Simulation summary

[the study of a defect in HSE06 (with r²SCAN's lattice and size correction)] beta-SiC, substitutional tellurium impurity at the carbon site: donor ionisation energy EC − ED calculated with HSE06 = 0.05 eV, deepest defect transition level measured from the nearer of the VBM and CBM (HSE06) = 0.36 eV
[a hydrogen-like model (on r²SCAN's band mass)] ordered In0.5Ga0.5N (Pmc2_1), substitutional titanium impurity at the indium site (remark: a hydrogen-like estimate): donor ionisation energy EC − ED calculated with HSE06 = 0.01 eV, deepest defect transition level measured from the nearer of the VBM and CBM (HSE06) = 0.01 eV
[the study of a defect in HSE06 (with r²SCAN+rVV10's lattice and size correction)] ordered In0.125Ga0.875Sb (F-43m), interstitial hydrogen: donor ionisation energy EC − ED calculated with HSE06 = 0.11 eV, HSE06 defect acceptor level above the VBM = 0.50 eV, deepest defect transition level measured from the nearer of the VBM and CBM (HSE06) = 0.11 eV, E_f(H_i⁺, EF = E_VBM) from HSE06 referenced to H2(g) = 1.64 eV
[the study of a defect in HSE06 (with r²SCAN's lattice and size correction)] ordered In0.5Al0.5N (Pmc2_1), substitutional cadmium impurity at the aluminum site: donor ionisation energy EC − ED calculated with HSE06 = 2.47 eV, HSE06 defect acceptor level above the VBM = 0.61 eV, deepest defect transition level measured from the nearer of the VBM and CBM (HSE06) = 0.61 eV
[the study of a defect in HSE06 (with r²SCAN's lattice and size correction)] α-Ga4GeO8 (C2/m), Ni on Ge's site: donor ionisation energy EC − ED calculated with HSE06 = 3.74 eV, HSE06 defect acceptor level above the VBM = 1.57 eV, deepest defect transition level measured from the nearer of the VBM and CBM (HSE06) = 1.57 eV
[the study of a defect in HSE06 (with r²SCAN's lattice and size correction)] Ca4ZrN4 (P-1), substitutional fluorine impurity at the nitrogen site: donor ionisation energy EC − ED calculated with HSE06 = 0.57 eV, deepest defect transition level measured from the nearer of the VBM and CBM (HSE06) = 0.57 eV
[the study of a defect in HSE06 (in r²SCAN's lattice)] Pb8Zr5Ti3O24 (Pm), interstitial nitrogen: donor ionisation energy EC − ED calculated with HSE06 = 2.16 eV, HSE06 defect acceptor level above the VBM = 1.80 eV, deepest defect transition level measured from the nearer of the VBM and CBM (HSE06) = 1.80 eV
[the study of a defect in HSE06 (with r²SCAN's lattice and size correction)] Ba3W2O9 (R-3c), Br on O's site: donor ionisation energy EC − ED calculated with HSE06 = 1.57 eV, HSE06 defect acceptor level above the VBM = 3.96 eV, deepest defect transition level measured from the nearer of the VBM and CBM (HSE06) = 1.57 eV
[the study of a defect in HSE06 (with r²SCAN+rVV10's lattice and size correction)] SrSn2O3 (Pcca), substitutional aluminum impurity at the tin site: donor ionisation energy EC − ED calculated with HSE06 = 0.98 eV, deepest defect transition level measured from the nearer of the VBM and CBM (HSE06) = 0.98 eV
[a hydrogen-like model (on r²SCAN's band mass)] YScN2 (R-3m), O on N's site (remark: a hydrogen-like estimate): donor ionisation energy EC − ED calculated with HSE06 = 0.00 eV, deepest defect transition level measured from the nearer of the VBM and CBM (HSE06) = 0.00 eV
[the study of a defect in HSE06 (with r²SCAN's lattice and size correction)] β-FeP4, interstitial nickel: donor ionisation energy EC − ED calculated with HSE06 = 1.39 eV
[the study of a defect in HSE06 (with r²SCAN's lattice and size correction)] Ga2SiSe (I-42d), interstitial Ni: donor ionisation energy EC − ED calculated with HSE06 = 0.82 eV, deepest defect transition level measured from the nearer of the VBM and CBM (HSE06) = 0.82 eV
[the study of a defect in HSE06 (with r²SCAN's lattice and size correction)] Zr5Ti7O24 (Pc), P on Ti's site: donor ionisation energy EC − ED calculated with HSE06 = 0.96 eV, HSE06 defect acceptor level above the VBM = 4.72 eV, deepest defect transition level measured from the nearer of the VBM and CBM (HSE06) = 0.96 eV
[a hydrogen-like model (on r²SCAN's band mass)] Ag2Zn3F8 (C2/m), substitutional calcium impurity at the silver site (remark: a hydrogen-like estimate): donor ionisation energy EC − ED calculated with HSE06 = 0.12 eV, deepest defect transition level measured from the nearer of the VBM and CBM (HSE06) = 0.12 eV
[a hydrogen-like model (on r²SCAN+rVV10's band mass)] Ba4Bi2O (I4mm), La on Ba's site (remark: a hydrogen-like estimate): donor ionisation energy EC − ED calculated with HSE06 = 0.01 eV, deepest defect transition level measured from the nearer of the VBM and CBM (HSE06) = 0.01 eV
[a hydrogen-like model (on r²SCAN's band mass)] BaSr3Ti4O12 (I4mm), substitutional tantalum impurity at the titanium site (remark: a hydrogen-like estimate): donor ionisation energy EC − ED calculated with HSE06 = 0.00 eV, deepest defect transition level measured from the nearer of the VBM and CBM (HSE06) = 0.00 eV